DFT results

Measurements on NbC (Fm-3m) find a formation enthalpy of -139.8 kJ/mol (NaCl type). At the PBE level, rocksalt NbC (Fm$\bar{3}$m, #225) shows an E$_{form}$ of -0.6 eV per atom.
According to PBEsol, ordered Al$_{0.25}$In$_{0.75}$P$_{0.25}$As$_{0.75}$ (Amm2, #38) has a mass density of 4.991 g/cm^3, an average nearest-neighbor distance of 2.505 Å, an a-axis length of 4.197 Å, a b of 8.391 Å, a lattice parameter c of 11.85 Å and an average distance between In and its 4 nearest neighbours of 2.597 Å.
As measured, Fe2O3 (α, corundum, R-3c) has an ordered moment of 5 μB (for Fe). At the r2SCAN level, Fe2O3 (R-3c) shows a D(E) averaged from about 0.2 eV below to about 0.2 eV above E$_F$ of 0.911 states/eV per atom, a spin polarisation near the Fermi level of -33.53 % and a max. atomic spin moment m$_s$ of 3.047 μB.
According to PBE, the neutral point defect V$_\text{Al}$ in AlN (36-atom supercell, Al-rich conditions) (remark: doubtful: it includes the strain energy of another functional's geometry) has a formation energy E$_f$ of 9.2 eV.
According to r2SCAN, ordered Zr$_{0.5}$Ti$_{0.5}$Re$_2$ (P6$_3$mc, #186) has an E$_{form}$ of -0.3 eV per atom.
At the PBE0@PBE level, the alpha-PbF$_2$(010) surface (Pnma, #62) (3.9 Å thick layer) shows an ionization potential of 8.3 eV.
At the PET-MAD-S 1.6 (machine-learned potential) level, In substituting for Al (site 1 of 4) in GaAl4P5 (Cm) (1 in 12) shows an energy of substitution of 0.9 eV.
At the PBE level, the Li$_2$IrReO$_6$(11$\bar{2}$0) surface (R$\bar{3}$, #148) (5.1 Å thick layer) shows an ionization potential of 5.0 eV.
According to PBE, a neutral N vacancy (site 6 of 6) in Al$_4$GaInN$_6$ (P3m1, #156) (36-atom simulation cell) has an average nearest-neighbor outward relaxation at the defect site of -0.006 Å and a max. displacement of host atoms of 0.183 Å.
According to PBEsol, Ga substituting for Si (site 2 of 4) in NbSiC2 (P3m1) (8.33% Ga) (remark: doubtful: the average over energy may be far from the value at the Fermi level itself, and can even change the other way) has a D(E) averaged from about 0.4 eV below to about 0.4 eV above E$_F$ of 0.214 states/eV per atom.
According to PBEsol, the (110) surface of tetragonal WSi2 (I4/mmm) (15.9 Å film) has an E$_{surf}$ of 2.6 J m⁻².
According to PET-OMat-S (machine-learned potential), the point defect Se$_\text{P}$ (site 2 of 2) in Na$_3$BP$_2$ (P2$_1$/c, #14) (1 out of 8) has an energy of substitution of -0.1 eV.
At the MS2 level, the orthorhombic perovskite ScAlO$_3$(001) surface (7.5 Å thick layer) shows a computed energy band gap of 3.9 eV.
At the PBEsol level, the neutral point defect N$_\text{i}$ in LiYAgP$_2$ (P2/m, #10) (supercell size: 30 atoms) shows a max. displacement of host atoms of 0.521 Å.
At the LDA level, antifluorite Mg$_2$Sn (Fm$\bar{3}$m, #225) shows a D(E) averaged from about 0.4 eV below to about 0.4 eV above E$_F$ of 0.128 states/eV per atom.
At the PBE0@PBE level, the chalcopyrite AgGaS$_2$(110) surface (I$\bar{4}$2d, #122) (6.1 Å thick layer) shows an ionization potential of 7.2 eV.